Within r2SCAN+rVV10//rev-vdW-DF2, the reaction Rh(acac)(cod)* + O* → Rh(cyclo[CH2CH2CHCHCH2CHCHCH])(acac)* + OH* on Rh(211) (acac: acetylacetonate, cod: 1,5-cyclooctadiene) (remark: this method puts whole depositions too far uphill; an adsorbate's ring lies on the surface, and has nearly left its metal; the slab's lower magnetic state isn't used) is found to have an energy of reaction with all species adsorbed separately of -0.95 eV.
Within HSE06-D3(BJ)//r2SCAN+rVV10, the reaction O-GaEt2* + H2O2 → O-GaEt(OOH)* + C2H6 (co-reactant's ligand exchange; following O-H* + GaEt3 → O-GaEt2* + C2H6; the grafted Ga is bonded to one O and one OH of the surface) on low-cristobalite SiO2(101) carrying 4.9 single (Q³) SiOH groups per 100 Å² (1.63 nm² surface cell) (remark: not checked against measurements) is found to have a reaction energy with reactants and products at infinite separation of -0.78 eV, a reaction energy from separated reactants to separated products at the most favorable site found of -1.05 eV, a ΔE (separated reactants → adsorbed products, before desorption) of -0.85 eV and a ΔE for desorption of the volatile product of 0.07 eV.
the step Ir(cyclo-CH2CH2CHCHCH2CHCHCH)(EtCp)* → Ir(EtCp)* + cyclo-CH2CH2CHCHCH2CHCHCH* on Ir(100) was studied in rev-vdW-DF2 (remark: this method puts whole depositions too far uphill; an adsorbate's ring lies on the surface, and has nearly left its metal), where its energy of reaction with all species adsorbed separately equals -1.04 eV.